DFT results

Q: What does r2SCAN give for Au6Ca5 [Immm, No. 71]?
A: The reflectivity at 450 nm is 48 %, the reflectivity at 550 nm is 44 %, the reflectivity at 633 nm is 44 % and the reflectivity at 650 nm is 43 %.

Q: What does r2SCAN give for CaPdAg4 [F-43m]?
A: The reflectivity at 450 nm is 47 %, the reflectivity at 550 nm is 61 %, the reflectivity at 633 nm is 66 % and the reflectivity at 650 nm is 68 %.

Q: What does r2SCAN give for ordered Ba0.5Sr0.5Si2 [C2221, No. 20]?
A: The reflectivity at 450 nm is 52 %, the reflectivity at 550 nm is 56 %, the reflectivity at 633 nm is 51 % and the reflectivity at 650 nm is 50 %.

Task: estimate the r2SCAN result for GaAgY [P-6m2, No. 187].
Answer: reflectivity at 450 nm 38 %, reflectivity at 550 nm 55 %, reflectivity at 633 nm 58 % and reflectivity at 650 nm 58 %

Task: estimate the r2SCAN result for Al2Au4La3 [C2/m, No. 12].
Answer: reflectivity at 450 nm 49 %, reflectivity at 550 nm 55 %, reflectivity at 633 nm 59 % and reflectivity at 650 nm 59 %

Q: What does r2SCAN give for Ru7Sr2B8 [P42/m, No. 84]?
A: The reflectivity at 450 nm is 45 %, the reflectivity at 550 nm is 47 %, the reflectivity at 633 nm is 48 % and the reflectivity at 650 nm is 48 %.

Task: estimate the r2SCAN result for Al5Rh2Zr [I4/mmm, No. 139].
Answer: reflectivity at 450 nm 51 %, reflectivity at 550 nm 48 %, reflectivity at 633 nm 53 % and reflectivity at 650 nm 53 %

Task: estimate the r2SCAN result for Ir2Sc3 [P-3m1, No. 164].
Answer: reflectivity at 450 nm 50 %, reflectivity at 550 nm 53 %, reflectivity at 633 nm 49 % and reflectivity at 650 nm 48 %

Task: estimate the r2SCAN result for PdMg2Sc [F-43m, No. 216].
Answer: reflectivity at 450 nm 44 %, reflectivity at 550 nm 49 %, reflectivity at 633 nm 45 % and reflectivity at 650 nm 44 %

Q: What does r2SCAN give for Ga5Ir4Ni [P4/mmm, No. 123]?
A: The reflectivity at 450 nm is 43 %, the reflectivity at 550 nm is 45 %, the reflectivity at 633 nm is 50 % and the reflectivity at 650 nm is 51 %.

Task: estimate the r2SCAN result for Sr2GeSi [P21/m].
Answer: reflectivity at 450 nm 40 %, reflectivity at 550 nm 42 %, reflectivity at 633 nm 35 % and reflectivity at 650 nm 34 %

Task: estimate the r2SCAN result for NbZrSrBaO6 [F-43m, No. 216].
Answer: reflectivity at 450 nm 8 %, reflectivity at 550 nm 6 %, reflectivity at 633 nm 1 % and reflectivity at 650 nm 1 %

Task: estimate the r2SCAN result for Au4AgSc5 [P4/mmm, No. 123].
Answer: reflectivity at 450 nm 30 %, reflectivity at 550 nm 28 %, reflectivity at 633 nm 48 % and reflectivity at 650 nm 51 %

Task: estimate the r2SCAN result for Cu2LuSi2 [I4/mmm, No. 139].
Answer: reflectivity at 450 nm 47 %, reflectivity at 550 nm 48 %, reflectivity at 633 nm 53 % and reflectivity at 650 nm 53 %

Q: What does r2SCAN give for Sc3AuAl3Sn2 [P-62m]?
A: The reflectivity at 450 nm is 48 %, the reflectivity at 550 nm is 48 %, the reflectivity at 633 nm is 54 % and the reflectivity at 650 nm is 55 %.

Task: estimate the r2SCAN result for Al3ZnSr [I-4m2, No. 119].
Answer: reflectivity at 450 nm 61 %, reflectivity at 550 nm 57 %, reflectivity at 633 nm 57 % and reflectivity at 650 nm 57 %

Task: estimate the r²SCAN+rVV10 result for K2TeCl5 [Cmcm, No. 63].
Answer: reflectivity at 450 nm 10 %, reflectivity at 550 nm 34 %, reflectivity at 633 nm 36 % and reflectivity at 650 nm 37 %

Q: What does r2SCAN give for Sc4Ga2O [I4/mmm]?
A: The reflectivity at 450 nm is 46 %, the reflectivity at 550 nm is 48 %, the reflectivity at 633 nm is 49 % and the reflectivity at 650 nm is 49 %.

Task: estimate the r2SCAN result for IrYb2Ge2 [C2/m, No. 12].
Answer: reflectivity at 450 nm 43 %, reflectivity at 550 nm 43 %, reflectivity at 633 nm 49 % and reflectivity at 650 nm 49 %

Q: What does r2SCAN give for GaRh5Ca2P2 [P4/mbm, No. 127]?
A: The reflectivity at 450 nm is 48 %, the reflectivity at 550 nm is 52 %, the reflectivity at 633 nm is 51 % and the reflectivity at 650 nm is 52 %.

Q: What does r2SCAN give for La2P3 [R-3m, No. 166]?
A: The reflectivity at 450 nm is 42 %, the reflectivity at 550 nm is 46 %, the reflectivity at 633 nm is 51 % and the reflectivity at 650 nm is 51 %.

Q: What does r2SCAN give for NdNiC2 [Amm2]?
A: The reflectivity at 450 nm is 36 %, the reflectivity at 550 nm is 36 %, the reflectivity at 633 nm is 40 % and the reflectivity at 650 nm is 41 %.

Task: estimate the r²SCAN+rVV10 result for BiU [Pm-3m, No. 221].
Answer: reflectivity at 450 nm 42 %, reflectivity at 550 nm 53 %, reflectivity at 633 nm 49 % and reflectivity at 650 nm 48 %

Task: estimate the r2SCAN result for CaMn4P12 [Im-3].
Answer: reflectivity at 450 nm 47 %, reflectivity at 550 nm 45 %, reflectivity at 633 nm 43 % and reflectivity at 650 nm 43 %